At the r2SCAN+rVV10 level, a bilayer of PtSSe (Se-Pt-S from the bottom) on PtS2 with its upper layer shifted 5/6 of the cell's long diagonal from AbC CbA stacking (sites lettered from the bottom, anions in capitals, strained to a common lattice, AbC AcB is at 1/3) (remark: not checked against measurements) shows an energy relative to AbC AcB stacking of 68.84 meV per unit cell, an interlayer spacing between the facing atomic planes of 3.496 Å and an electrostatic potential step (vacuum above minus below) of -644.0 mV.